Zr4TiSn3O16 (Pmm2, orthorhombic) by GGA-PBEsol (remark: doubtful: the cell and its end members may not have kept one structure) → ZrTiO4–ZrSnO4 mixing energy (Pmma endmembers as reference) 1.937 meV per atom